r²SCAN+rVV10 run on C10H7Bi3 [P-1], on the lattice of C10H7Sb3 (remark: doubtful) finished: hole mass (harmonic mean over directions) = 0.583 m_e
MVS run on Sr4SeTe3 [Cmmm, orthorhombic], uniaxially strained by -2.4% along [100] finished: hole mass (harmonic mean over directions) = 0.439 m_e
r2SCAN meta-GGA run on Rb2LaYO4 [P2/m] finished: hole mass (harmonic mean over directions) = 1.147 m_e, median energy of the optical transitions = 9.391 eV
TASK run on MgWO4 [I41/a] (remark: doubtful) finished: hole mass (harmonic mean over directions) = 1.809 m_e
DFT (PBEsol) run on Zn3Cd3SSe5 [P3m1, trigonal] finished: hole mass (harmonic mean over directions) = 0.247 m_e
DFT (PBEsol) run on Li8TiSnO8 [Amm2, orthorhombic] (remark: doubtful) finished: hole mass (harmonic mean over directions) = 2.128 m_e
r²SCAN+D4 run on C6FI2N3O6 [C2, monoclinic], at p = 1 GPa finished: hole mass (harmonic mean over directions) = 4.241 m_e
HSE06+D3(BJ) run on BiAs7Te12 [Pm, monoclinic] finished: hole mass (harmonic mean over directions) = 0.234 m_e
r2SCAN meta-GGA run on hexagonal GaP, at p = 2 GPa finished: hole mass (harmonic mean over directions) = 0.292 m_e [experimental value: GaP (sphalerite, F-43m) at ambient pressure: hole mass = 0.67 m_e]
r²SCAN+rVV10 run on InSbS2 [R3m, rhombohedral], +1.5% equibiaxial strain in (0001) finished: hole mass (harmonic mean over directions) = 0.416 m_e, energy relative to the unstrained cell = 2.607 meV/atom, mean in-plane stress, positive in tension = 1.056 GPa
AK13 run on Cu4Sc4Se7S [Imm2, orthorhombic] finished: hole mass (harmonic mean over directions) = 1.331 m_e
WC run on theta-Al2O3 [C2/m, monoclinic], [100], [010] shear strain component = +3.38% finished: hole mass (harmonic mean over directions) = 3.810 m_e, energy relative to the unstrained cell = 3.835 meV/atom, shear stress = 3.840 GPa
DFT (PBEsol) run on K3BiAs6Se12 [P-3, trigonal], uniaxially strained by +1% along [1-100] (remark: doubtful) finished: hole mass (harmonic mean over directions) = 1.343 m_e
r2SCAN meta-GGA run on Al8N2AsP3Sb2 [C2, monoclinic] finished: hole mass (harmonic mean over directions) = 0.932 m_e, median energy of the optical transitions = 4.684 eV
r2SCAN meta-GGA run on Te2SeSO8 [Cm], +1% uniaxial strain along [010], other dimensions held finished: hole mass (harmonic mean over directions) = 3.406 m_e, energy relative to the unstrained cell = 0.890 meV/atom, uniaxial stress, positive in tension = 2.281 GPa
r2SCAN meta-GGA run on MgIn2SnAs4 [P1] finished: hole mass (harmonic mean over directions) = 0.094 m_e, energy relative to the I-42m order = 6.477 meV/atom
LAK run on Mn4Si7 [P-4c2], +1.6% uniaxial strain along [001], other dimensions held (remark: doubtful) finished: hole mass (harmonic mean over directions) = 2.552 m_e
r2SCAN meta-GGA run on RbKAg2Te2 [P-3m1, trigonal] finished: hole mass (harmonic mean over directions) = 0.182 m_e
revTPSS run on IrC6N6H3 [P-31m, trigonal] finished: hole mass (harmonic mean over directions) = 2.614 m_e
PBEsol+U run on NdCu2BiO2Se2 [P4mm, tetragonal] (remark: doubtful) finished: hole mass (harmonic mean over directions) = 1.282 m_e
r²SCAN+D3(BJ)-ATM run on C24H16S2 [P21/c, monoclinic] finished: hole mass (harmonic mean over directions) = 2.776 m_e
r²SCAN+rVV10 run on C6H3Cl3 [C2/c, monoclinic], at p = 3 GPa finished: hole mass (harmonic mean over directions) = 1.410 m_e
MVS run on Pb2HFBr2 [P-4m2, tetragonal] finished: hole mass (harmonic mean over directions) = 0.615 m_e
r²SCAN+D3(BJ)-ATM run on HgHfN2 [P3m1, trigonal] finished: hole mass (harmonic mean over directions) = 0.282 m_e